Computed values

A Ga atom (bonded to 4 O; 3.87 Å from the defect) at an O vacancy (charge 0; the missing O was bonded to 3 Ga; nearest metals Ga at 1.5 Å, Ga at 1.6 Å, Ga at 2.8 Å, Ga at 3.1 Å and Ga at 3.7 Å) in amorphous oxide of Ga and Zn in the atomic ratio 5:1 was studied in HSE06 on r2SCAN geometries (remark: such values missed their lab check; a learned potential made the glass), where its quadrupole coupling C_Q of ⁷¹Ga equals -35.8 MHz.

A Ga atom (bonded to 4 O; 3.87 Å from the defect) at an O vacancy holding two H (charge +2; as one H on metal and a hydroxyl; the missing O was bonded to 2 Ga and 1 Zn; nearest metals Ga at 1.9 Å, Ga at 2.2 Å, Zn at 2.6 Å, Ga at 3.0 Å and Ga at 3.6 Å) in amorphous oxide with a metal composition of In:Ga:Zn = 1:4:1 was studied in DFT-r2SCAN (remark: such values missed their lab check; a learned potential made the glass), where its quadrupole coupling C_Q of ⁷¹Ga equals -18.8 MHz and its field-gradient asymmetry η equals 0.84.

A Ga atom (bonded to 4 O at 1.80 to 1.92 Å) in amorphous oxide of In and Ga in the atomic ratio 1:5 (pristine, quenched model 8) was studied in HSE06 on r2SCAN geometries (remark: such values missed their lab check; a learned potential made the glass), where its quadrupole coupling C_Q of ⁷¹Ga equals 19.9 MHz.

Within DFT-r2SCAN, a Ga atom (bonded to 5 O; 3.82 Å from the defect) at interstitial H (charge -1; as H on metal; nearest metals In at 1.8 Å, Ga at 1.9 Å, Ga at 2.6 Å, In at 2.7 Å and Ga at 3.2 Å) in amorphous oxide of In and Ga in the atomic ratio 1:2 (remark: such values missed their lab check; a learned potential made the glass; usually not the lowest form at this charge) is found to have a quadrupole coupling C_Q of ⁷¹Ga of 24.4 MHz and a field-gradient asymmetry η of 0.71.

A Ga atom (bonded to 4 O at 1.87 to 1.89 Å) in amorphous oxide with a metal composition of In:Ga:Zn = 2:3:1 (pristine, quenched model 3) was studied in DFT-r2SCAN (remark: such values missed their lab check; a learned potential made the glass), where its quadrupole coupling C_Q of ⁷¹Ga equals 13.4 MHz and its field-gradient asymmetry η equals 0.55.

A Ga atom (bonded to 5 O; 3.00 Å from the defect) at an O vacancy holding one H (charge -1; as H on metal; the missing O was bonded to 3 Ga; nearest metals Ga at 2.0 Å, Ga at 2.0 Å, Ga at 2.6 Å, Ga at 2.7 Å and Ga at 3.0 Å) in amorphous Ga2O3 was studied in HSE06 on r2SCAN geometries (remark: such values missed their lab check; a learned potential made the glass; metals trap two of the electrons), where its quadrupole coupling C_Q of ⁷¹Ga equals 16.3 MHz.

Within DFT-r2SCAN, a Ga atom (bonded to 4 O at 1.82 to 1.88 Å) (the higher in coupling of 2 such) in amorphous oxide of Ga and Zn in the atomic ratio 2:1 (pristine, quenched model 8) (remark: such values missed their lab check; a learned potential made the glass; the sign means little, as η is near 1) is found to have a quadrupole coupling C_Q of ⁷¹Ga of -13.5 MHz and a field-gradient asymmetry η of 0.93.

A Ga atom (bonded to 5 O at 1.85 to 2.29 Å) in amorphous In-Ga oxide (In:Ga = 2:1) (defect-free, quenched sample 4) was studied in DFT-r2SCAN (remark: such values missed their lab check; a learned potential made the glass), where its quadrupole coupling C_Q of ⁷¹Ga equals 19.6 MHz and its field-gradient asymmetry η equals 0.78.

A Ga atom (neighbours O at 1.82, 1.85 and 1.94 Å; H at 1.63 Å; nearest metal Ga at 2.92 Å; 1.63 Å from the defect) at an O vacancy holding two H (charge 0; as two H on metals; the missing O was bonded to 2 Ga and 1 Zn; nearest metals Ga at 1.8 Å, Zn at 2.0 Å, Zn at 3.0 Å, Zn at 3.1 Å and Ga at 3.2 Å) in amorphous oxide of Ga and Zn in the atomic ratio 1:1 was studied in LAK on r2SCAN geometries (remark: such values missed their lab check; a learned potential made the glass; includes a lasting rearrangement of the glass), where its quadrupole coupling C_Q of ⁷¹Ga equals 14.9 MHz and its field-gradient asymmetry η equals 0.45.

A Ga atom (bonded to 4 O; 3.46 Å from the defect) at an O vacancy holding one H (charge +1; as H on metal; the missing O was bonded to 1 In and 2 Ga; nearest metals Ga at 1.9 Å, In at 2.1 Å, Ga at 2.4 Å, Zn at 2.8 Å and In at 3.6 Å) in amorphous In-Ga-Zn oxide (In:Ga:Zn = 1:2:1) was studied in HSE06 on r2SCAN geometries (remark: such values missed their lab check; a learned potential made the glass), where its quadrupole coupling C_Q of ⁷¹Ga equals 21.8 MHz.

A Ga atom (bonded to 4 O; 2.91 Å from the defect) at an O vacancy holding two H (charge 0; as two H on metals; the missing O was bonded to 2 In and 1 Ga; nearest metals Ga at 2.0 Å, In at 2.0 Å, In at 2.2 Å, Ga at 3.2 Å and Ga at 3.4 Å) in amorphous In-Ga-Zn oxide (In:Ga:Zn = 3:2:1) was studied in LAK on r2SCAN geometries (remark: such values missed their lab check; a learned potential made the glass), where its quadrupole coupling C_Q of ⁷¹Ga equals 23.5 MHz.

Within DFT-r2SCAN, a Ga atom (bonded to 5 O; 3.51 Å from the defect) at an O vacancy with one H 3.5 Å away (charge -1; as H on metal; the missing O was bonded to 1 In and 3 Zn; the metals nearest to the vacant site are In at 1.6 Å, In at 1.8 Å, Zn at 2.0 Å, Zn at 3.6 Å and In at 3.9 Å) in amorphous InGaZnO4 (cooled at 270 K/ps) (remark: such values missed their lab check; a learned potential made the glass; metals trap two of the electrons, and in HSE06 such forms are almost never as stable as charge +1; includes a lasting rearrangement of the glass) is found to have a quadrupole coupling C_Q of ⁷¹Ga of -17.2 MHz and a field-gradient asymmetry η of 0.72.

Within HSE06 on r2SCAN geometries, a Ga atom (bonded to 4 O at 1.83 to 1.87 Å) in amorphous oxide of Ga and Zn in the atomic ratio 1:2 (pristine, quenched model 6) (remark: such values missed their lab check; a learned potential made the glass) is found to have a quadrupole coupling C_Q of ⁷¹Ga of 15.4 MHz.